C2H4 adsorbed on the Si-terminated (10-11) surface of hexagonal MoSi2; rev-vdW-DF2 (remark: this method missed its lab check on binding energies); harmonic free energy of adsorption at 10 Pa (200 °C): -0.17 eV; harmonic free energy of adsorption at 10 Pa (300 °C): 0.09 eV; harmonic free energy of adsorption at 10 Pa (400 °C): 0.34 eV
I2 adsorbed on Al-terminated Al3Ta(110); optB88-vdW//rev-vdW-DF2 (remark: the same calculation in rev-vdW-DF2 missed its lab check on binding energies; some starts fell apart, so it may be short-lived); harmonic free energy of adsorption at 10 Pa (200 °C): -0.35 eV; harmonic free energy of adsorption at 10 Pa (300 °C): -0.12 eV; harmonic free energy of adsorption at 10 Pa (400 °C): 0.11 eV
Hhfac adsorbed on Cu(111), Hhfac: hexafluoroacetylacetone (enol); optB88-vdW//rev-vdW-DF2 (remark: the same calculation in rev-vdW-DF2 missed its lab check on binding energies); harmonic free energy of adsorption at 10 Pa (200 °C): 0.66 eV; harmonic free energy of adsorption at 10 Pa (300 °C): 0.93 eV; harmonic free energy of adsorption at 10 Pa (400 °C): 1.19 eV
WOCl(ads) on Si-terminated WSi2(112), tetragonal phase; RPBE//rev-vdW-DF2 (remark: the same calculation in rev-vdW-DF2 missed its lab check on binding energies); harmonic free energy of adsorption at 10 Pa (200 °C): -3.49 eV; harmonic free energy of adsorption at 10 Pa (300 °C): -3.19 eV; harmonic free energy of adsorption at 10 Pa (400 °C): -2.89 eV
SiH4/C54-TiSi2(111) (Si-terminated); optB88-vdW//rev-vdW-DF2 (remark: the same calculation in rev-vdW-DF2 missed its lab check on binding energies; a pose with a barely broken bond is lower; some starts fell apart, so it may be short-lived); harmonic free energy of adsorption at 10 Pa (200 °C): 0.66 eV; harmonic free energy of adsorption at 10 Pa (300 °C): 0.84 eV; harmonic free energy of adsorption at 10 Pa (400 °C): 1.01 eV
Ru(PhEt)(chd) adsorbed on Ru(0001), PhEt: ethylbenzene, chd: 1,3-cyclohexadiene; r2SCAN+rVV10//rev-vdW-DF2 (remark: the same calculation in rev-vdW-DF2 missed its lab check on binding energies); harmonic free energy of adsorption at 10 Pa (200 °C): -1.05 eV; harmonic free energy of adsorption at 10 Pa (300 °C): -0.76 eV; harmonic free energy of adsorption at 10 Pa (400 °C): -0.48 eV
Al(CH3CH(CH2)CH3)2(Me-amd) adsorbed on Al/Co-terminated CoAl(110), Me-amd: N,N'-dimethylacetamidinate; r2SCAN+rVV10//rev-vdW-DF2 (remark: the same calculation in rev-vdW-DF2 missed its lab check on binding energies; the program warned about an electronic state; the slab's lower magnetic state isn't used); harmonic free energy of adsorption at 10 Pa (200 °C): -0.72 eV; harmonic free energy of adsorption at 10 Pa (300 °C): -0.36 eV; harmonic free energy of adsorption at 10 Pa (400 °C): 0.00 eV
Al(CH3)Cl2 adsorbed on Al-terminated Al3Ti(110); optB88-vdW//rev-vdW-DF2 (remark: the same calculation in rev-vdW-DF2 missed its lab check on binding energies); harmonic free energy of adsorption at 10 Pa (200 °C): -0.46 eV; harmonic free energy of adsorption at 10 Pa (300 °C): -0.20 eV; harmonic free energy of adsorption at 10 Pa (400 °C): 0.05 eV
MoOI* on Mo(110); optB88-vdW//rev-vdW-DF2 (remark: the same calculation in rev-vdW-DF2 missed its lab check on binding energies); harmonic free energy of adsorption at 10 Pa (200 °C): -4.93 eV; harmonic free energy of adsorption at 10 Pa (300 °C): -4.63 eV; harmonic free energy of adsorption at 10 Pa (400 °C): -4.33 eV
Ni(Me-amd)2 adsorbed on Ni/Si-terminated NiSi(111), Me-amd: N,N'-dimethylacetamidinate; rev-vdW-DF2 (remark: this method missed its lab check on binding energies); harmonic free energy of adsorption at 10 Pa (200 °C): -3.02 eV; harmonic free energy of adsorption at 10 Pa (300 °C): -2.65 eV; harmonic free energy of adsorption at 10 Pa (400 °C): -2.28 eV
Al(Me-amd)I2 adsorbed on Al-terminated θ-CuAl2(001), Me-amd: N,N'-dimethylacetamidinate; rev-vdW-DF2 (remark: this method missed its lab check on binding energies); harmonic free energy of adsorption at 10 Pa (200 °C): -0.35 eV; harmonic free energy of adsorption at 10 Pa (300 °C): 0.01 eV; harmonic free energy of adsorption at 10 Pa (400 °C): 0.37 eV
CH3OH on Al-terminated γ-TiAl(110); r2SCAN+rVV10//rev-vdW-DF2 (remark: the same calculation in rev-vdW-DF2 missed its lab check on binding energies; the slab's lower magnetic state isn't used); harmonic free energy of adsorption at 10 Pa (200 °C): 0.36 eV; harmonic free energy of adsorption at 10 Pa (300 °C): 0.59 eV; harmonic free energy of adsorption at 10 Pa (400 °C): 0.82 eV